According to SCAN, MoSe₂TaTe₂ (P6̄m2) (under biaxial strain of +1.2% in the (0001) plane) has a calculated E_gap of 0.00 eV.

According to PBE0@PBE, a two-dimensional (2D) nanosheet of gallium(II) sulfide (GaS) (+1.5% in-plane uniaxial strain perpendicular to the shortest lattice vector) has a calculated E_gap of 3.79 eV.